compound, space group, system, theory, result
tetragonal BiScO2Te, "I4mm, No. 107", biaxially strained by -2% in the (110) plane, GGA-PBEsol, V/N 17 Å³ per atom
LiV6O15, Cm, -, r²SCAN, magnetization M 0.0 μ_B/atom